Mo4S8Se2Ti, neutral S vacancy (site 2 of 8) in a sheet, 30-site supercell / hybrid DFT (HSE06) / calculated gap between filled and empty levels 0.235 eV
Ru2Al3 (I4/mmm), Pt substituting for Al (next to 6 Al and 8 Ru), 16.7% Pt / DFT (r2SCAN) / lattice constant a 3.094 Å / lattice constant c 14.44 Å / mean distance from the doped site to its 14 nearest neighbours 2.828 Å / change in volume per atom 2.224 %